1. wurtzite GaN [P63mc, no. 186], F_i center, N↑ − N↓ equivalent to 1 μB at q = 0 and 0 μB at q = -1: HISS (remark: one charge is never the lowest (negative U); such values missed their lab check) E_em^vert (e⁻ capture, initial q = 0) 0.87 eV, optical ionization energy (vertical) for hole detrapping from charge 0 3.19 eV
2. monoclinic HfO2 [P21/c], Ir on Hf's site, net spin 0 μB at charge -5 and 1 μB at charge -6, in a metastable form at charge -5: r²SCAN (remark: the same atoms are lower as another defect; an unsure charge correction; one charge would lose its carrier to a band; the host also self-traps holes; such energies were too low in their lab check) vertical emission energy for radiative capture of a hole by the defect in charge state -6 3.43 eV
3. alpha-quartz SiO2 [P3221], As on Si's site next to a vacancy of O, net spin 1 μB at charge 0 and 0 μB at charge -1: DD-r²SCAN (remark: such values missed their lab check) E_em^vert (e⁻ capture, initial q = 0) 1.46 eV, vertical optical ionization energy, electron to the conduction band, initial charge state -1 4.95 eV, vertical emission energy for radiative capture of a hole by the defect in charge state -1 5.63 eV, optical ionization energy (vertical) for hole detrapping from charge 0 9.12 eV
4. 4H-SiC, Se_C center, at the h site of C, total magnetic moment 1 μ_B for q = +1 and 0 μ_B for q = 0: HISS (remark: such values missed their lab check) E_em^vert (e⁻ capture, initial q = +1) 0.07 eV, vertical optical ionization energy, electron to the conduction band, initial charge state 0 1.17 eV, vertical emission energy for radiative capture of a hole by the defect in charge state 0 2.51 eV, optical ionization energy (vertical) for hole detrapping from charge +1 3.61 eV
5. beta-Si3N4, V_Si–V_N, N site with 3 Si ligands, mean bond length 1.73 Å, net spin moment 0 μB when the charge is -1 and 1 μB when it is -2, metastable geometry at charge -1: DD-r²SCAN (remark: a lower electronic state was found; one charge is never the lowest (negative U); such values missed their lab check) E_em^vert (e⁻ capture, initial q = -1) 5.57 eV, vertical optical ionization energy, electron to the conduction band, initial charge state -2 6.54 eV, vertical emission energy for radiative capture of a hole by the defect in charge state -2 0.41 eV, optical ionization energy (vertical) for hole detrapping from charge -1 1.38 eV
6. β-Ga2O3 [C2/m, no. 12], N_O center, O site with 4 Ga ligands, mean bond length 2.01 Å, net spin moment 1 μB when the charge is 0 and 0 μB when it is -1, metastable geometry at charge 0: HSE06 (remark: such energies were too low in their lab check) E_em^vert (e⁻ capture, initial q = 0) 0.94 eV, vertical optical ionization energy, electron to the conduction band, initial charge state -1 3.71 eV
7. Si-I, Be_i center, total magnetic moment 1 μB for q = +1 and 0 μB for q = 0, metastable configuration at q = 0: HSE06 (remark: such energies were too low in their lab check) E_em^vert (e⁻ capture, initial q = +1) 0.18 eV, vertical optical ionization energy, electron to the conduction band, initial charge state 0 0.27 eV, vertical emission energy for radiative capture of a hole by the defect in charge state 0 0.86 eV, optical ionization energy (vertical) for hole detrapping from charge +1 0.96 eV
8. InGaZnO4 [P2/m, no. 10], Li_Zn center, cation-ordered structure, total magnetic moment 1 μB for q = 0 and 0 μB for q = -1: DD-r²SCAN (remark: such values missed their lab check) E_em^vert (e⁻ capture, initial q = 0) 1.29 eV, optical ionization energy (vertical) for hole detrapping from charge 0 2.79 eV
9. ordered Hf0.5Zr0.5O2 [Pc, no. 7], Ga_Hf center, N↑ − N↓ equivalent to 1 μB at q = -2 and 0 μB at q = -3: HISS (remark: one charge is never the lowest (negative U); the same atoms are lower as another defect; the host also self-traps holes; such values missed their lab check) vertical emission energy for radiative capture of a hole by the defect in charge state -3 4.39 eV